DFT results

Task: estimate the transition-state theory on HSE06-D3(BJ)//r2SCAN+rVV10 result for the reaction O-H* + HfCl4 → O-HfCl3* + HCl on α-cristobalite SiO2(101) with 4.9 single silanols per nm² (1.63 nm² cell, gas at 10 Pa) (remark: not checked against measurements).
Answer: E_a for desorption of the gaseous product (Arrhenius, 250 °C) 0.27 eV and log10 of the rate coefficient for desorption of the gaseous product in s⁻¹ at 250 °C 13.0